Compound  Space group  System  Method  Remark  Generalized coordinate change ΔQ, charge states +4/+3 [amu^½ Å]  Largest atomic displacement between the +4 and +3 charge states [Å]
monoclinic hafnia  P21/c  Ta interstitial, net spin 1 μB at charge +4 and 0 μB at charge +3  DD-r2SCAN  the spin is unsure; an unsure charge correction  1.83  0.09